Task: estimate the GGA-PBEsol result for the neutral Zr vacancy in Ge₃N₈SiZr₂ [Imm2] (28 atoms per supercell, pure elements as reference).
Answer: defect formation energy 9.9 eV

Task: estimate the r²SCAN result for Cu₂O [Cmcm].
Answer: a-axis lattice constant 3.692 Å, b lattice parameter 7.213 Å, unit cell dimension c 5.888 Å, density 6.061 g/cm³, average nearest-neighbor distance ⟨d_NN⟩ 1.856 Å and shortest interatomic distance 1.854 Å
When Cu2O (cuprite, Pn-3m) is measured, the density is 6.15 g/cm³ (from specific gravity).

Q: What does LDA give for the neutral vanadium vacancy in Al₃V₂ [C2/m] (cell size N_atoms = 30)?
A: The near-Fermi-level density of states (DOS, window half-width ≈ 0.4 eV) is 0.609 states/eV per atom.

Task: estimate the r²SCAN result for the (1 0 0) face of CaCl₆CsMn [C2] (thickness t = 6.9 Å).
Answer: net magnetic moment μ 0.4 μ_B/atom

Q: What does MGGAC give for the (10-10) face of IrSrZn₂ [P6₃/mmc] (thickness t = 7.4 Å) (remark: doubtful)?
A: The near-Fermi-level density of states (DOS, window half-width ≈ 0.2 eV) is 0.345 states/eV per atom.

Q: What does r²SCAN give for the (1 0 0) face of Pd₅Rh [Cmmm] (thickness t = 7.7 Å)?
A: The E_surf is 1.9 J/m².

Task: estimate the r²SCAN+rVV10 result for a sheet of FeNiSe4 [C2/m] (2 layers).
Answer: average nearest-neighbor distance ⟨d_NN⟩ 2.383 Å, thickness d from the bottommost to the topmost atom 7.991 Å and average interlayer distance d 5.341 Å

Task: estimate the PET-OMat-S (machine-learned potential) result for CdMg₂SSe₃Zn [Cm].
Answer: V/N 26 Å3/atom

Task: estimate the vdW-DF-cx result for a Sb dopant on a Bi site in BiPtSe [P2₁3] (site fraction 1/8).
Answer: near-Fermi-level density of states (DOS, window half-width ≈ 0.4 eV) 0.432 states/eV per atom

Q: What does HSE give for an In dopant on a Zn site (4-fold site) in AlCaZn₃ [I4mm] (site fraction 1/15)?
A: The near-Fermi-level density of states (DOS, window half-width ≈ 0.4 eV) is 0.352 states/eV per atom.

Task: estimate the GGA-PBEsol result for a Hg dopant on a Zn site in AlSi₅Sr₄Zn₂ [P-6m2] (site fraction 1/6) (remark: doubtful: the cells may differ in a second way, such as a distortion that only some of them made, so their differences needn't come from the stated change).
Answer: near-Fermi-level density of states (DOS, window half-width ≈ 0.4 eV) 0.397 states/eV per atom

Task: estimate the rVV10 result for a sheet of Sb4STe5 [Cm] (2 layers).
Answer: calculated band gap 0.3 eV

Q: What does r²SCAN+D3(BJ) give for Cs₄Pd₂SeTe₃ [Pm] (remark: doubtful)?
A: The direction-averaged hole mass m_h (harmonic mean) is 2.267 m_0.

Task: estimate the r²SCAN result for Al₂Lu₃Ru₄Sc₃ [I4/mmm].
Answer: near-Fermi-level density of states (DOS, window half-width ≈ 0.4 eV) 0.474 states/eV per atom and ΔH_mix relative to Sc₃Ru₂Al (P4/mmm) and Lu₃Ru₂Al (P4/mmm) 12.49 meV per atom

Q: What does HSE give for a Cl dopant on a Te site (site 3 of 8) in Cd₇Te₈Zn [P3m1] (site fraction 1/24) (remark: doubtful: it includes the strain energy of another functional's geometry)?
A: The substitutional energy is 0.8 eV.

Task: estimate the r²SCAN+SOC result for the neutral N vacancy (site 3 of 4) in HfN₆Ti₅ [P4/mmm] (48 atoms per supercell, pure elements as reference) (remark: doubtful: it includes the strain energy of another functional's geometry).
Answer: defect formation energy 3.1 eV

Task: estimate the GGA-PBEsol result for Si₄W₃ [I4/mmm].
Answer: K_0 246 GPa

Task: estimate the GGA-PBEsol result for the (1 1 0) face of BiCuZn [F-43m] (thickness t = 10.9 Å).
Answer: near-Fermi-level density of states (DOS, window half-width ≈ 0.2 eV) 0.387 states/eV per atom

Task: estimate the r²SCAN+rVV10+SOC result for the neutral Cu vacancy (site 3 of 3) in Cu₉In₂Sc [C2/m] (36 atoms per supercell, pure elements as reference) (remark: doubtful: it includes the strain energy of another functional's geometry).
Answer: defect formation energy 1.1 eV

Q: What does AM05 give for Mg₂Pd₈Zn [Cmmm]?
A: The near-Fermi-level density of states (DOS, window half-width ≈ 0.4 eV) is 0.757 states/eV per atom.

Q: What does GGA-PBEsol give for the (0001) face of δ-phase O₁₂Y₄Zr₃ (thickness t = 8.8 Å)?
A: The E_surf is 0.9 J/m².

Q: What does rev-vdW-DF2 give for O₃PtSe [P2₁/m]?
A: The formation energy is -0.6 eV/atom.

Q: What does PET-OMat-S (machine-learned potential) give for a Be dopant on a Sn site in S₂Sn [I4₁/amd] (site fraction 1/8)?
A: The substitutional energy is 1.4 eV.

Q: What does mBEEF give for CaO₅SrW [P1]?
A: The formation energy is -2.9 eV/atom.

Q: What does rVV10 give for a nanosheet of HfS₂Se₂V [Cm] (2-layer stack) (remark: doubtful)?
A: The E_vac − E_F is 5.8 eV.

Q: What does HSE give for an Au dopant on a Ni site in AgNiTi [I4mm] (site fraction 1/9)?
A: The near-Fermi-level density of states (DOS, window half-width ≈ 0.4 eV) is 0.296 states/eV per atom.

Q: What does r²SCAN give for the (010) surface of Cu2CdGeSTe3 [Cm] (8.4 Å film)?
A: The electron affinity is 4.1 eV.

Q: What does LDA give for Cl₂CuFK [I4/mcm]?
A: The near-Fermi-level density of states (DOS, window half-width ≈ 0.4 eV) is 0.237 states/eV per atom.

Q: What does LDA give for a Ga dopant on a Ge site (6-fold site) in Ge₂Ni₃ [P2/c] (site fraction 1/12) (remark: doubtful: it includes the strain energy of another functional's geometry)?
A: The substitutional energy is -0.4 eV.

Task: estimate the r²SCAN result for the (1 1 0) face of CuHfSc [I4mm] (thickness t = 4.4 Å).
Answer: E_vac − E_F 3.5 eV

Q: What does r²SCAN give for Rh substituting for Ti in C54 TiSi2 [Fddd] (1 in 12)?
A: The a-axis lattice constant is 4.750 Å, the b lattice parameter is 8.220 Å, the unit cell dimension c is 8.515 Å, the average bond length at the dopant site (10 nearest neighbors) is 2.691 Å and the relative variation of the volume per atom is -0.760 %.

Q: What does HSE give for the (010) surface of NbW4Mo [Cmm2] (13.4 Å film)?
A: The E_vac − E_F is 4.8 eV.